Computed values

crystal	space group	method	result
Ti2W2Rh	I4/mmm, no. 139	r2SCAN	mean net atomic charge of Ti from Bader analysis 1.33 e; mean net atomic charge of W from Bader analysis -0.59 e; mean net atomic charge of Rh from Bader analysis -1.48 e
EuPt2	Fd-3m, no. 227	r2SCAN	mean net atomic charge of Eu from Bader analysis 1.35 e; mean net atomic charge of Pt from Bader analysis -0.68 e
C6H6N4O4	P-1, no. 2	r²SCAN+rVV10	mean net atomic charge of C from Bader analysis 0.33 e; mean net atomic charge of H from Bader analysis 0.37 e; mean net atomic charge of O from Bader analysis -0.53 e; mean net atomic charge of N from Bader analysis -0.51 e
Ag(HF2)2	Fddd, no. 70	r²SCAN+rVV10	mean net atomic charge of Ag from Bader analysis 1.33 e; mean net atomic charge of H from Bader analysis 0.74 e; mean net atomic charge of F from Bader analysis -0.70 e
Y3Mg2CrS8	R-3m, no. 166	r2SCAN	mean net atomic charge of Y from Bader analysis 2.04 e; mean net atomic charge of Mg from Bader analysis 1.69 e; mean net atomic charge of Cr from Bader analysis 1.46 e; mean net atomic charge of S from Bader analysis -1.37 e
monetite (CaHPO4)	P1, no. 1	r2SCAN	mean net atomic charge of Ca from Bader analysis 1.68 e; mean net atomic charge of H from Bader analysis 0.66 e; mean net atomic charge of P from Bader analysis 3.87 e; mean net atomic charge of O from Bader analysis -1.55 e
Sr2Zr2Sb2OF2	I4/mmm, no. 139	r2SCAN	mean net atomic charge of Sr from Bader analysis 1.61 e; mean net atomic charge of Zr from Bader analysis 1.56 e; mean net atomic charge of Sb from Bader analysis -1.57 e; mean net atomic charge of O from Bader analysis -1.44 e; mean net atomic charge of F from Bader analysis -0.89 e
Mg2Au4Ga	C2/m, no. 12	r2SCAN	mean net atomic charge of Mg from Bader analysis 1.63 e; mean net atomic charge of Au from Bader analysis -0.97 e; mean net atomic charge of Ga from Bader analysis 0.61 e
Cd(VO)2(PO4)2	Fdd2	r²SCAN+U	mean net atomic charge of Cd from Bader analysis 1.48 e; mean net atomic charge of V from Bader analysis 2.23 e; mean net atomic charge of P from Bader analysis 3.88 e; mean net atomic charge of O from Bader analysis -1.37 e
Y(SeO3)Br	Pnma, no. 62	r2SCAN	mean net atomic charge of Y from Bader analysis 2.28 e; mean net atomic charge of Se from Bader analysis 2.13 e; mean net atomic charge of Br from Bader analysis -0.74 e; mean net atomic charge of O from Bader analysis -1.22 e
Ti6MoIn5	C2/m, no. 12	r2SCAN	mean net atomic charge of Ti from Bader analysis 0.95 e; mean net atomic charge of Mo from Bader analysis -1.19 e; mean net atomic charge of In from Bader analysis -0.90 e
Y6Co2Pt	Immm	r2SCAN	mean net atomic charge of Y from Bader analysis 1.14 e; mean net atomic charge of Co from Bader analysis -1.96 e; mean net atomic charge of Pt from Bader analysis -2.94 e